{"compound": "KTP-type RbTiO5P", "method": "r2SCAN", "atomization energy per atom [eV per atom]": 5.71}
{"compound": "GaTi2", "space_group": "P6_3/mmc, No. 194", "method": "r2SCAN+rVV10", "atomization energy per atom [eV per atom]": 4.76}
{"compound": "Heusler GaTiNi2", "space_group": "Fm-3m, No. 225", "system": "on the r2SCAN structure", "method": "RPA", "atomization energy per atom [eV per atom]": 4.50}
{"compound": "Bi7O5F11", "space_group": "C2, No. 5", "method": "r2SCAN+rVV10", "atomization energy per atom [eV per atom]": 4.07}